According to HSE06@PBE, Na5H7Se4O18 in P-1, #2 ((010)-plane biaxial strain: +2.4%, cell clamped out of plane) has a calculated Eg (direct) of 5.628 eV.